| Crystal | System | Theory | Remark | Length of the newly formed Ga-O bond in the product [Å] |
|---|---|---|---|---|
| hydroxylated monoclinic HfO2(-111), with 2.3 terminal OH and 2.3 bridging OH per nm² | reaction O-H* + Ga(NMe2)3 → O-Ga(NMe2)2* + HNMe2 (first ligand exchange), 1.31 nm² cell | r²SCAN+rVV10 | the reference surface relaxed to a lower form; the surface rearranged as it relaxed | 1.93 |